DFT results

Formula  Space group  Theory  Volume [Å³ per atom]
ZrTi<sub>3</sub>S<sub>5</sub>O<sub>3</sub>  Amm2, No. 38  MACE-MPA-0+D3(BJ) (machine-learned potential)  17.0
ordered MgSn<sub>0.5</sub>Si<sub>0.5</sub>N<sub>2</sub>  Pc, No. 7  PBEsol  12.2